Computed values

| formula | space group | system | theory | result |
|---|---|---|---|---|
| Ti3CrC4 | Cmmm | - | DFT-r2SCAN | V/N 10 Å3/atom |
| ordered Cd0.375Hg0.625O | P1 | at 4 gigapascals | DFT (LDA) | theoretical lowest direct bandgap 0.584 eV |
| HfZr2CrC4 | C2/m | at the lattice parameters of HfTi2CrC4 | DFT-HSE06 | theoretical band gap 0.0 eV |
| Mg2In3 | R-3m | under biaxial strain of -4.5% in the (11-20) plane | TPSS | theoretical band gap 0.0 eV |